DFT results

formula; space group; method; result
monoclinic Ac₂MgCrO₆; No. 14; r2SCAN + SOC; orbital moment of Cr with magnetisation in the [1 0 0.23] direction -0.010 μB
NbVMnNi9; R3m; r2SCAN + SOC; "m_orb(Mn) for M ∥ c 0.015 μB; orbital magnetic moment of manganese with spins along the a axis 0.014 μB"
hexagonal Y166 (YMn₆Sn₆); No. 191; r2SCAN + SOC; "m_orb(Y) for M ∥ c 0.004 μB; m_orb(Mn) for M ∥ c 0.016 μB; orbital magnetic moment of yttrium with spins along the a axis -0.017 μB; orbital magnetic moment of manganese with spins along the a axis 0.022 μB"
orthorhombic Rb₂VAs₂; No. 72; r2SCAN + SOC; "m_orb(As) for M ∥ c 0.009 μB; orbital magnetic moment of vanadium with spins along [140] -0.015 μB; orbital magnetic moment of arsenic with spins along [140] 0.007 μB"